crystal	symmetry	case	functional	remark	result
indium gallium zinc oxide	R3m	Si atom occupying an In lattice site, with the pure elements as reservoirs	rev-vdW-DF2 with HSE06 band edges	not checked against measurements	defect formation energy at mid-gap -3.02 eV; defect charge state q (EF at midgap) 1 e
fluorinated α-phase Al2O3(0001) with 10.2 F per square nanometre	-	reaction Al(py)* + 3 F* → Al vacancy + AlF3(py)(g) (py = pyridine) at a top Al atom (originally bonded to 3 F and 3 O), in a rebuilt form of the surface, 1.37 nm² cell	HSE06-D3(BJ)//r2SCAN+rVV10	not checked against measurements; a state may be metastable; the starting site has a lower form; the surface has many rebuilt forms, and lower ones may exist	desorption energy of the volatile etch product 5.05 eV
monoclinic hafnium oxide	P21/c	Tc atom occupying a Hf lattice site, net spin 2 μB at charge +1 and 3 μB at charge 0	DFT-HSE06	such values missed their lab check	photoluminescence linewidth at 0 K for recombination of a conduction-band electron with the defect in charge state +1 0.59 eV
the reaction Ru(EtCp)* → Ru* + (EtCp)* on Ru(10-11)	-	-	rev-vdW-DF2	this method puts whole depositions too far uphill	reaction energy for separately adsorbed reactants and products -0.13 eV
gas-phase dissociative ionization e⁻ + ZrF4(py) → ZrF4⁺ + pyridine + 2 e⁻	-	py: pyridine	r2SCAN-D4//ωB97X-D3(BJ)	not checked against measurements	thermochemical threshold at 0 K 14.50 eV
a-In–Ga–Zn–O with cation ratio In:Ga:Zn = 1:1:2	-	In atom (neighbours O at 2.08, 2.09, 2.23 and 2.37 Å; H at 1.73 Å; nearest metal Zn at 2.87 Å; 1.73 Å from the defect) at an O vacancy holding two H (charge 0; as two H on metals; the missing O was bonded to 1 In and 3 Zn; nearest metals Zn at 1.8 Å, In at 2.1 Å, Zn at 2.1 Å, Zn at 2.6 Å and Zn at 3.5 Å)	r2SCAN ΔSCF	not checked against measurements; a learned potential made the glass	In 3d XPS binding energy shift vs. the mean over In atoms in the defect-free film 0.14 eV
amorphous SiO2 with 4.1 OH per nm²	-	Mo(CO)6 adsorbed on a full inhibitor layer of (dimethylamino)trimethylsilane (bound by SiMe3(NMe2) + H* → SiC3H9* + C2H7N; 2.8 per nm²), less one molecule per cell,, 1.45 nm² cell, gas at 10 Pa	transition-state theory on ωB97M-V//r2SCAN+rVV10	not checked against measurements; one patch of a glass that a learned potential made; the slab has a lower form; with estimated vibrations	log10(θ) at adsorption-desorption equilibrium for the intact molecule, 250 °C, reactions ignored -7.0
clean TiN(100) surface	-	reaction Mo(cht)(CO)3 → Mo(cht)(CO)2* + CO* (Mo(cht)(CO)3 = tricarbonyl(cycloheptatriene)molybdenum) at a full inhibitor layer of butylphosphonic acid (bound by BuPO3H2 → PC4H10O3* + ½ H2; 5.6 per nm²), less one molecule per cell,, 1.78 nm² cell	optB88-vdW//r2SCAN+rVV10	not checked against measurements; a surface atom is drawn up, over an unknown barrier; from a constrained structure, not a true saddle	saddle-point energy relative to the isolated reactants 7.78 eV; ETS(inhibited) − ETS(uninhibited), each at its best site 8.63 eV